r2SCAN gives TiNbZn [P4/nmm] a states at the Fermi level of 0.70 per eV per atom.